{"formula": "TiMoRu6", "sg": "P4/mmm, no. 123", "xc": "GGA-PBEsol", "DOS within ~0.2 eV of EF [states/eV per atom]": 1.177, "G_Hill [GPa]": 145.0, "Young's modulus E in the Hill approximation [GPa]": 374.4, "elastic modulus C11 [GPa]": 434.1, "elastic modulus C12 [GPa]": 227.3, "elastic modulus C13 [GPa]": 234.1}
{"formula": "Zr6ZnAg", "sg": "Pm-3, no. 200", "xc": "MACE-MPA-0 (machine-learned potential)", "mean atomic volume [Å³ per atom]": 21}